First-principles data

Cd1 F2 H2 O2 Sr1 in Pm was studied in PBEsol, where its m_e* equals 0.46 m0. Within optB86b-vdW, Rb2 S4 Sc1 Y1 in P-3m1 is found to have a m_e* of 0.73 m0. Within LAK, Al3 As4 In2 Sb1 in R3m is found to have a m_e* of 0.11 m0. Within PBEsol, In1 Na1 S2 in P3m1 is found to have a m_e* of 0.20 m0. Within r2SCAN, Au1 Br2 Cs2 I1 Rb2 in Cmmm (remark: doubtful) is found to have a m_e* of 1.09 m0. Ba2In2O5 in I-42m was studied in PBEsol, where its m_e* equals 0.33 m0. Within PBEsol, As1 Be2 P1 Sr1 in I4mm is found to have a m_e* of 0.60 m0. Pt2 S6 Zr1 in C2/m was studied in rVV10, where its m_e* equals 0.77 m0. Ga1 O3 Y1 in R3c was studied in EV93, where its m_e* equals 0.49 m0. La1 Pd1 Sb1 in F-43m was studied in AM05, where its m_e* equals 0.43 m0. Within r2SCAN+D3(BJ), Al1 Ga1 In3 N8 Sc3 in P2/m is found to have a m_e* of 0.28 m0. ordered K0.4Na0.6H in C2/m was studied in PBEsol, where its m_e* equals 0.55 m0. MgZnSnO4 in Imma was studied in WC, where its m_e* equals 0.24 m0. Hg1 Mg3 S1 Te3 in P3m1 was studied in PBEsol+U, where its m_e* equals 0.09 m0. Cu2 In2 Se5 Zn1 in Cm was studied in HSE06, where its m_e* equals 0.09 m0. In3Ga4P4As3 in R3m was studied in r2SCAN, where its m_e* equals 0.07 m0. Br4 Cd1 Cl2 Ir1 Rb1 in C2 was studied in TM, where its m_e* equals 2.37 m0. Within TASK, Cd1 Pb2 S3 in Immm is found to have a m_e* of 0.27 m0. CaGeAs2 in I-42d was studied in HSE06, where its m_e* equals 0.42 m0. Within LDA, K2 S1 Se3 Tl2 in Fmm2 is found to have a m_e* of 0.33 m0. As1 H2 O6 P1 Zr1 in P3m1 was studied in LDA (remark: doubtful), where its m_e* equals 0.85 m0. Within MS-B86bl, As1 Ba1 O6 Sc1 Sr1 in F-43m is found to have a m_e* of 0.57 m0. Within HSE06, BeHg4SSe4 in R3m is found to have a m_e* of 0.04 m0. B1 C1 Na1 in P-6m2 was studied in LDA, where its m_e* equals 0.33 m0.